Computed values

compound, system, functional, remark, result
α-cristobalite SiO2(101) with 4.9 NH2 per nm², "etch step (*O)3Si(NH2) + HF(g) + NH3(g) → (*O)2SiF(NH2) + *OH + NH3(g) (HF breaking the Si-O back bond, with NH3 as the proton's relay), 1.63 nm² cell", r2SCAN+rVV10, "this method missed its lab check on barriers; the surface is metastable, as it has a lower form", activation barrier (from the adsorbed state) 0.94 eV; transition-state energy (relative to the separated reactants) -0.43 eV; reverse barrier (from an intermediate) 0.13 eV
amorphous InGaZnO₄ (a-InGaZnO₄), "In atom (bonded to 5 O and 1 H; to 6 O without the defect; 2.09 Å from the defect) at an O vacancy holding one H (charge -1; as H on metal; the missing O was bonded to 3 In and 1 Ga; nearest metals Ga at 2.0 Å, Ga at 2.2 Å, In at 2.3 Å, In at 2.3 Å and In at 2.9 Å)", r²SCAN, "such values missed their lab check, which had only other elements; a learned potential made the glass; metals trap two of the electrons, and in HSE06 such forms are almost never as stable as charge +1; includes a lasting rearrangement of the glass", quadrupole coupling C_Q of ¹¹⁵In -124 MHz; field-gradient asymmetry η 0.86
amorphous HfO₂ with 6.7×10¹⁴ OH/cm², "bis(2,4-dimethylpentadienyl)ruthenium adsorbed, 1.19 nm² periodic slab model", HSE06-D3(BJ)//r2SCAN+rVV10, not checked against measurements; one patch of a glass that a learned potential made, molecular adsorption energy (negative if bound) -1.72 eV